First-principles data

We ran PW91 on wurtzite ZnS (+2% (0001) biaxial strain) and found that its calculated Eg (direct) is 2.038 eV. In the lab, unstrained ZnS (2H, P63mc) shows a band gap of 3.91 eV (2 K, gap at Gamma).
We ran GLLB-SC on ordered BaZr0.5Ti0.5O3 (P4/mmm) (+1% (110) biaxial strain) and found that its calculated Eg (direct) is 3.783 eV.
We ran HSE06@PBE on InAl5P6 (Cm) and found that its calculated Eg (direct) is 2.315 eV.
When ordered In0.75Ga0.25Se0.75S0.25 (P3m1) (-1% (0001) biaxial strain) is calculated with PBE+D3(BJ), the calculated Eg (direct) is 0.630 eV.
We ran GLLB-SC on Sn3SiSe8 (P-3m1) (-2.25% biaxial strain in the (0001) plane, other dimensions held) and found that its calculated Eg (direct) is 1.134 eV.
We ran optB88-vdW on ordered SnSe1.25S0.75 (P3m1) and found that its calculated Eg (direct) is 0.736 eV.
When ordered Mg0.5Cd0.25Zn0.25O (P4/mmm) is calculated with HSE03, the calculated Eg (direct) is 3.659 eV.
We ran HSEsol on ordered Sn0.5Si0.5O2 (P2) and found that its calculated Eg (direct) is 4.360 eV.